formula	symmetry	functional	result
ReCO4N3H6	P-1	HSE06 hybrid DFT	calculated least direct gap 5.05 eV; calculated band gap with spin-orbit coupling 5.01 eV; calculated least direct gap with spin-orbit coupling 5.03 eV
Ni2(m-dobdc) (C8H2Ni2O6)	-	r2SCAN+rVV10	electron mass (along c) 19 m_e
Sc3Mg2Rh	Cmmm	r2SCAN meta-GGA	volume 20.8 Å³ per atom
PbKAsCl6	P312	r2SCAN+rVV10	calculated band gap 3.30 eV
Cr2MnF8	I-42m	r2SCAN+U	elastic constant (C11) 180 GPa; elastic constant (C12) 114 GPa; elastic constant (C13) 86.1 GPa; elastic constant (C33) 123 GPa; elastic constant (C44) 37.0 GPa; elastic constant (C66) 69.3 GPa
Sr2Ba3Sb3	P63/mcm	HSE06 hybrid DFT	calculated least direct gap 0.53 eV; calculated band gap with spin-orbit coupling 0.48 eV
Ga12NiLa4	Im-3m	r2SCAN meta-GGA	permittivity at 633 nm (ε1) -12; permittivity at 633 nm (ε2) 31
ZnIr3Sc2	P-3m1	r2SCAN meta-GGA	interband ε2 (0.5 eV) 36; interband ε2 (0.75 eV) 20; interband ε2 (1 eV) 16; interband ε2 (1.25 eV) 26; interband ε2 (1.5 eV) 29; interband ε2 (2 eV) 16